Calculated properties

r2SCAN run on CaPdCuSi2 [I-4m2] finished: absorption cross section per particle volume (C_abs/V) for a small sphere immersed in water, 400 to 700 nm = 27 μm²/μm³, absorption cross section per particle volume (C_abs/V) for a small sphere immersed in water, 700 to 1350 nm = 6.5 μm²/μm³
r2SCAN run on Cu4Au5In [P4/mmm] finished: absorption cross section per particle volume (C_abs/V) for a small sphere immersed in water, 400 to 700 nm = 25 μm²/μm³, absorption cross section per particle volume (C_abs/V) for a small sphere immersed in water, 700 to 1350 nm = 1.4 μm²/μm³
r2SCAN run on MgAl7 [Fm-3m] finished: absorption cross section per particle volume (C_abs/V) for a small sphere immersed in water, 400 to 700 nm = 3.2 μm²/μm³, absorption cross section per particle volume (C_abs/V) for a small sphere immersed in water, 700 to 1350 nm = 1.2 μm²/μm³
r2SCAN+rVV10 run on PdTeS [P3m1] finished: absorption cross section per particle volume (C_abs/V) for a small sphere immersed in water, 400 to 700 nm = 12 μm²/μm³, absorption cross section per particle volume (C_abs/V) for a small sphere immersed in water, 700 to 1350 nm = 3.2 μm²/μm³
r2SCAN run on Ag5Ga4 [I4/mmm] finished: absorption cross section per particle volume (C_abs/V) for a small sphere immersed in water, 400 to 700 nm = 7.0 μm²/μm³, absorption cross section per particle volume (C_abs/V) for a small sphere immersed in water, 700 to 1350 nm = 1.6 μm²/μm³
r2SCAN run on Pt5Cu2Ge [Pbam] finished: absorption cross section per particle volume (C_abs/V) for a small sphere immersed in water, 400 to 700 nm = 17 μm²/μm³, absorption cross section per particle volume (C_abs/V) for a small sphere immersed in water, 700 to 1350 nm = 3.7 μm²/μm³
r2SCAN run on Hf2Zr3Zn3 [Immm] finished: absorption cross section per particle volume (C_abs/V) for a small sphere immersed in water, 400 to 700 nm = 14 μm²/μm³, absorption cross section per particle volume (C_abs/V) for a small sphere immersed in water, 700 to 1350 nm = 4.3 μm²/μm³
r2SCAN run on CuAu8Si2 [Immm] finished: absorption cross section per particle volume (C_abs/V) for a small sphere immersed in water, 400 to 700 nm = 19 μm²/μm³, absorption cross section per particle volume (C_abs/V) for a small sphere immersed in water, 700 to 1350 nm = 3.7 μm²/μm³
r2SCAN run on Y2GaSi2 [P4/mbm] finished: absorption cross section per particle volume (C_abs/V) for a small sphere immersed in water, 400 to 700 nm = 12 μm²/μm³, absorption cross section per particle volume (C_abs/V) for a small sphere immersed in water, 700 to 1350 nm = 5.2 μm²/μm³
r2SCAN run on Ag6Al5 [P-1] finished: absorption cross section per particle volume (C_abs/V) for a small sphere immersed in water, 400 to 700 nm = 13 μm²/μm³, absorption cross section per particle volume (C_abs/V) for a small sphere immersed in water, 700 to 1350 nm = 2.5 μm²/μm³
r2SCAN run on Sr2Pd2Au15 [R-3m] finished: absorption cross section per particle volume (C_abs/V) for a small sphere immersed in water, 400 to 700 nm = 24 μm²/μm³, absorption cross section per particle volume (C_abs/V) for a small sphere immersed in water, 700 to 1350 nm = 5.6 μm²/μm³
r2SCAN run on ThVB4 [Cmmm] finished: absorption cross section per particle volume (C_abs/V) for a small sphere immersed in water, 400 to 700 nm = 11 μm²/μm³, absorption cross section per particle volume (C_abs/V) for a small sphere immersed in water, 700 to 1350 nm = 4.8 μm²/μm³